Calculated properties

Calculations on TaBr2F2 (Cmmm) with rev-vdW-DF2 yield a net spin moment of 0.00 μB/atom. With r2SCAN, we obtain for CsAu2Ga (R-3m) a cell volume per atom of 29.9 Å3/atom.